the gas-phase dissociative ionization e⁻ + SnMe(vinyl) → Sn(vinyl) + CH3⁺ + 2 e⁻ was studied in r2SCAN-D4//ωB97X-D3(BJ) (remark: not checked against measurements), where its reaction threshold energy from thermochemistry at 0 K equals 12.33 eV.

An O atom (bonded to 2 In and 2 Ga; 3.77 Å from the defect) at an O vacancy holding one H (charge +1; as H on metal; the missing O was bonded to 4 In; nearest metals In at 2.1 Å, In at 2.2 Å, In at 2.3 Å, Ga at 3.3 Å and In at 3.6 Å) in amorphous In-Ga oxide (In:Ga = 1:2) was studied in LAK on r2SCAN geometries (remark: such values missed their lab check; a learned potential made the glass), where its NQCC C_Q for ¹⁷O equals 2.81 MHz.

Within r2SCAN, antipolar orthorhombic Pbca ZrO2 (clamped to the polar phase's (111) plane at 0% biaxial strain, in its own lowest orientation) (remark: not checked against measurements) is found to have a theoretical band gap of 4.33 eV.

The reaction C4H12NSi* + H2O → C4H13NOSi + H* at a full inhibitor layer of bis(dimethylamino)dimethylsilane (bound by SiMe2(NMe2)2 → SiC4H12N* + C2H6N*; 1.1 per nm²) on clean (100) surface of TiN (1.78 nm² cell, gas at 10 Pa) was studied in transition-state theory on optB88-vdW//r2SCAN+rVV10 (remark: r2SCAN+rVV10 missed its lab check on layers' densities and losses; from a constrained structure, not a true saddle; its electronic state is in doubt; with estimated vibrations), where its log10 of the net turnover frequency in s⁻¹ at 150 °C, neglecting competing reactions equals -18.3, its log10 of the net turnover frequency in s⁻¹ at 250 °C, neglecting competing reactions equals -14.2, its log10 of the net turnover frequency in s⁻¹ at 350 °C, neglecting competing reactions equals -11.4 and its log10 of the net turnover frequency in s⁻¹ at 450 °C, neglecting competing reactions equals -9.3.

Within r2SCAN, a Ga atom (bonded to 4 O; 3.11 Å from the defect) at interstitial H (charge -1; as H on metal; nearest metals In at 1.8 Å, In at 1.9 Å, Ga at 3.1 Å, Ga at 3.2 Å and Zn at 3.4 Å) in amorphous form of InGaZnO4 (remark: such values missed their lab check; a learned potential made the glass; usually not the lowest form at this charge; includes a lasting rearrangement of the glass) is found to have a ⁷¹Ga quadrupolar coupling constant C_Q of -13.4 MHz and a quadrupolar asymmetry of 0.41.

Sn on Mg's site in MgO (space group Fm-3m) (charge +2, no free-carrier scattering, 1e20 defects/cm³) was studied in r2SCAN + T-matrix and Boltzmann transport (remark: this method missed its lab check on dopants that give free carriers; the defect's scattering is probably a little low), where its κ_lat at 300 K with boundary scattering (L = 20 nm) equals 16.0 W/(m·K), its κ_lat at 300 K with boundary scattering (L = 100 nm) equals 24.0 W/(m·K) and its κ_lat at 300 K with boundary scattering (L = 1000 nm) equals 31.2 W/(m·K).

A C atom (in C4H8O; bonded to 2 H and 2 C; one of 2 alike) of reacted butanal (inserted into a surface Si-N bond) on NH2/NH-terminated a-Si3N4 (4.3 NH2 nm⁻², 4.3 NH nm⁻²) (coverage 0.86 per nm²) was studied in HSE06 ΔSCF on r2SCAN+rVV10 geometries (remark: its lab check passed, but had no case like this; one small patch, and a learned potential made the glass; the surface is metastable, as it has a lower form; other products may be lower), where its C 1s XPS binding energy referred to the vacuum level of the surface before adsorption and calibrated to a single measured peak equals 289.11 eV.

Within ωB97M-V//ωB97X-D3(BJ), F-atom loss on electron ionization of gaseous SiHFCl2 (products: SiHCl2⁺ + F + 2 e⁻) (remark: not checked against measurements) is found to have a reaction threshold energy from thermochemistry at 0 K of 14.35 eV.

O vacancy near the amorphous Al2O3/amorphous In3GaZn2O8 interface (5.2 Å into the amorphous Al2O3 from interface 1, at a site bonded to 4 Al) was studied in TASK (remark: one site in one model; one charge is only metastable; a nearby site is lower; a lower state of another sort isn't counted; a lower structure may be missing; the same calculation in HSE06 missed its lab check), where its trap energy E_T − E_V for the +2/+1 transition, with respect to the a-In3GaZn2O8 valence band equals 3.00 eV and its trap energy E_T − E_V for the +2/0 transition, with respect to the a-In3GaZn2O8 valence band equals 2.81 eV.

Within rev-vdW-DF2, solid Ni(C12H28NP2Te)2 (C12H28NP2Te has SMILES CC(C)P(N=P([Te-])(C(C)C)C(C)C)C(C)C) (molecular crystal, space group P-1, 1 formula unit per primitive cell) (remark: this method missed its lab check on differences between like compounds; probably too high, as the crystal has no thermal expansion or disorder) is found to have a solid-to-vapor entropy change at 1 bar and 298 K of 305 J/(mol K).

An In atom (bonded to 5 O; 3.97 Å from the defect) at an O vacancy holding one H (charge -1; as H on metal; the missing O was bonded to 3 In; nearest metals In at 1.7 Å, In at 2.1 Å, In at 2.3 Å, Ga at 3.0 Å and Zn at 3.1 Å) in In-Ga-Zn oxide (amorphous, 4:2:3 metal atomic ratio) was studied in r2SCAN (remark: such values missed their lab check, which had only other elements; a learned potential made the glass; it may ionize in a larger cell; metals trap two of the electrons, and in HSE06 such forms are almost never as stable as charge +1), where its ¹¹⁵In quadrupole coupling C_Q (eQV_zz/h) equals -262 MHz and its quadrupolar asymmetry equals 0.69.

Within HSE06//r2SCAN+rVV10, the reaction HCl(g) → HCl(surface, split or whole) on HCl/hydroxylated In2O3(111) (bixbyite, 1.1 HCl per nm² adsorbed on a surface with 3.4 bridging OH per nm²) (1.78 nm² cell) (remark: not checked against measurements; a rebuilt layer, which a real surface needn't reach) is found to have an integral reaction energy at this coverage, averaged from zero coverage of -1.88 eV and an average reaction energy from 0.6 per nm² to this coverage of -1.88 eV.

Within PBEsol ΔSCF on r2SCAN+rVV10 geometries, a P atom (in F4P; bonded to 4 F, and to O of the surface) of reacted PF5 (split into F4HOP (with OH from the slab, with no bond to the surface) and F (on Si)) on α-cristobalite SiO2(101) with 4.9 Q³ silanols/nm² (coverage 0.61 per nm²) (remark: not checked against measurements; other products may be lower) is found to have a P 2p3/2 binding energy shift relative to P bonded to 5 F in gas-phase PF5 of -1.97 eV.

the P21/c monoclinic phase of Hf0.5Zr0.5O2 with Si dopants occupying 6.25% of cation sites (clamped to the polar phase's (111) plane at -3% biaxial strain, in its own lowest orientation, one quasi-random Hf15Zr15Si2O64 cell) was studied in PBEsol (remark: not checked against measurements; the monoclinic phase is strongly distorted), where its mean strain-clamped static permittivity, electronic plus ionic equals 21.8, its static permittivity normal to the film at fixed strain, with its long axis at about 55° to the film's normal, its twofold axis at about 55° to the film's normal and the normal within its acute angle equals 20.1, its ⟨ε_∞⟩ equals 5.05, its lowest principal low-frequency permittivity at constant strain, electronic plus ionic equals 16.6, its middle principal static relative permittivity at fixed strain equals 21.1 and its largest principal static dielectric constant at fixed strain equals 27.7.

The ligand transfer F* + SiHCl(CH3)2 → Cl* + SiHF(CH3)2, which hands Cl to the added Hf atom (originally bonded to 6 F) on HfF4(100) + 1 HfF4 unit (1.52 nm² cell) was studied in r2SCAN+rVV10 (remark: not checked against measurements), where its adsorption energy of the unreacted molecule (negative = exothermic) equals -0.77 eV, its reaction energy from the separated reactants to the separated products equals -0.14 eV, its reaction energy to the adsorbed products, referenced to the separated reactants, excluding desorption equals -0.93 eV and its E_des(product) equals 0.80 eV.

Within HSE06 on r2SCAN geometries, Si-site Pb impurity at the 90-degree Shockley partial dislocation in Si (space group Fd-3m, cubic) (Burgers vector 1/6⟨112⟩, line along ⟨110⟩, glide plane (111), core structure: glide set, with the double-period reconstruction, one defect per 15.4 Å of line) (remark: the same calculation in r2SCAN missed its lab check) is found to have an E_b to the dislocation (E_b > 0 attractive), E_F − E_VBM = 0.09 eV of 0.62 eV and an E_b to the dislocation (E_b > 0 attractive), E_F − E_VBM = 0.97 eV of 0.62 eV.

Within ωB97X-D3(BJ), the gas-phase reaction Hf(N(CH3)2)3Cp + Si(OH)(NH2)3 → Hf(OSi(NH2)3)(N(CH3)2)2Cp + HN(CH3)2 (second reactant: a molecular model of a silanol on nitride; surface modeled: silicon nitride) is found to have a S(products) − S(reactants) at 298 K and 1 bar of -22.5 J/(mol K) and a ΔZPE of reaction of 5.3 kJ mol⁻¹.

Within transition-state theory on ωB97M-V//PBE0-D3(BJ), the gas-phase reaction TeH(OtBu) → TeH(OH) + Me2C=CH2 (remark: not checked against measurements) is found to have a log10(k∞/s⁻¹) at 200 °C of -11.3, a log10(k∞/s⁻¹) at 300 °C of -6.9 and a log10(k∞/s⁻¹) at 400 °C of -3.7.

the gas-phase reaction Zn(SiCl3)Cl → ZnCl + SiCl3 was studied in r2SCAN-D4//PBE0-D3(BJ), where its bond dissociation enthalpy (BDE) at 298 K equals 277.0 kJ mol⁻¹.

Within PBEsol, diffusion of the Ti vacancy along the coincidence interface of C54 TiSi2(001) with Ru(0001) (matched at 1:3 surface cells, rotated by 29.9°, Ru strained by 2% and 1.4%, with a the shortest axis and c the longest) (remark: the same calculation in r2SCAN missed its lab check; an idealized interface) is found to have a ΔE_m ([110]) of 2.42 eV, a migration barrier in the plane, perpendicular to [110] of 2.55 eV, a lowest-direction migration energy relative to bulk of -1.42 eV and a migration barrier in the easiest direction minus the bulk's, plus the segregation energy of -2.52 eV.

Within HSE06 ΔSCF on r2SCAN+rVV10 geometries, a Pt atom (bonded to 8 C) of intact adsorbed Pt(MeCp)Me3 on clean α-Al2O3(0001) slab (coverage 0.73 per nm²) (remark: not checked against measurements; less sure for a transition metal in a compound) is found to have a core-level Pt 4f7/2 binding-energy shift (relative to Pt bonded to 8 C in gaseous Pt(MeCp)Me3) of 0.16 eV.

Within RPBE//r2SCAN+rVV10, the reaction O(surface) + 2 HCl(g) → 2 Cl(surface) + H2O(g) on initially bare rutile SnO2(110), after replacing 1.6 O per nm² by 2 Cl each (1.29 nm² cell) (remark: not checked against measurements; sensitive to the slab's thickness) is found to have an integral reaction energy at this coverage, averaged from zero coverage of -1.33 eV and an average reaction energy from 0.8 per nm² to this coverage of -1.30 eV.

MoO2Cl2 adsorbed on a full inhibitor layer of trimethoxy(propyl)silane (bound by Si(nPr)(OMe)3 → SiC6H15O3* + ½ H2; 1.9 per nm²) on Ru(0001) (clean surface) (1.57 nm² cell) was studied in rev-vdW-DF2//r2SCAN+rVV10 (remark: not checked against measurements; it binds more strongly between the inhibitors; the adsorbed precursor is ionized, so this holds only at about one per cell), where its molecular ΔE_ads (negative for binding) equals -0.81 eV.

Within PBEsol, Al0.67Sc0.33N (wurtzite), La content 8.33% of cation sites ((0001) film at +1% biaxial strain, one quasi-random Al28Sc16La4N48 cell) (remark: not checked against measurements) is found to have a static dielectric constant perpendicular to c at fixed strain of 11.98 and an ε_zz (static, z ∥ c) at constant strain of 16.95.

Si2Cl6(ads) → SiCl2SiCl3(ads) + Cl(ads) on Si-terminated NiSi2(111) was studied in harmonic transition-state theory on RPBE//rev-vdW-DF2 (remark: the reactant is unbound in this method, so this means little), where its log10 of the rate constant of the forward reaction in s⁻¹ at 200 °C equals 0.7, its log10 of the rate constant of the forward reaction in s⁻¹ at 300 °C equals 2.8 and its log10 of the rate constant of the forward reaction in s⁻¹ at 400 °C equals 4.2.

Within LDA on r2SCAN+rVV10 geometries, an Sc_Al–V_N pair at the 180° domain wall lying in the (10-10) plane of wurtzite AlN (the zigzag inversion boundary IDB*, charge +1, defect at (0.333, 0.667, 0) and (0.667, 0.333, 0) of the non-polar parent's cell, one defect per 93 Å² of wall, wall moving held flat) (remark: not checked against measurements) is found to have a clean-wall barrier for an equal wall area of 2.976 eV.

Within HSE06, interstitial O in cubic BAs (space group F-43m) (in the lowest form on its migration path) (remark: not checked against measurements) is found to have a defect relaxation volume for q = 0 of 12.3 Å3.

the ligand-exchange pathway from ScBr3 + Zn(C2H5)2 to Sc(C2H5)Br2 + Zn(C2H5)Br in the gas phase was studied in ωB97X-D3(BJ), where its internuclear separation of the reacting Sc–Br bond in the first reactant equals 2.41 Å, its Mayer bond order (MBO) of the reactive Sc–Br bond in the first reactant equals 1.12, its net charge on the Sc atom in reactant 1 by Hirshfeld partitioning equals 0.59 e, its second reactant's reacting Zn–C bond length equals 1.96 Å, its MBO(Zn–C) for the reacting bond in the second reactant equals 0.97 and its Hirshfeld charge of the zinc atom in the second reactant equals 0.48 e.

Within ωB97M-V//ωB97X-D3(BJ), electron ionization of gaseous Co(CO)2(NO)(PH3) with neutral loss of Co(CO)2(NO) to leave PH3⁺ and 2 free electrons (remark: not checked against measurements; spin-contaminated) is found to have a reaction threshold energy from thermochemistry at 0 K of 10.91 eV.

the gas-phase reaction HF + Si(NH2)3 → H + SiF(NH2)3 (second reactant: a molecular model of a K centre, which is a threefold Si with an unpaired electron; surface modeled: silicon nitride) was studied in ωB97M-V//ωB97X-D3(BJ), where its Eckart tunneling coefficient of the highest-lying transition state at 100 °C equals 1.1, its Eckart tunneling coefficient of the highest-lying transition state at 200 °C equals 1.1, its Eckart tunneling coefficient of the highest-lying transition state at 300 °C equals 1.1 and its Eckart tunneling coefficient of the highest-lying transition state at 400 °C equals 1.

the reaction SiHCl3* → SiCl3* + H* on Co/Si-terminated CoSi(100) precovered with 7.7 O per nm² (1.17 nm² cell) was studied in RPBE//rev-vdW-DF2 (remark: the layer has a lower arrangement that the search missed; the surface itself rearranges; counts from the reactant's rearranged layer; the barrier may be too low, as DFT didn't follow the whole path; it binds differently on the clean surface; the clean surface's value is doubtful), where its transition-state destabilisation relative to the clean surface, both energies referenced to the gas (positive = less stable) equals 0.83 eV.

the He–Bi pair (neutral atoms, isolated) (lowest electronic state found, relative to the separate atoms) was studied in scalar-relativistic r2SCAN (remark: not checked against measurements; lacks spin-orbit coupling, which matters here), where its E_int at R = 2 Å equals 1.545 eV, its E_int at R = 2.2 Å equals 0.885 eV, its E_int at R = 2.4 Å equals 0.507 eV, its E_int at R = 2.6 Å equals 0.290 eV, its E_int at R = 2.8 Å equals 0.165 eV and its E_int at R = 3 Å equals 0.094 eV.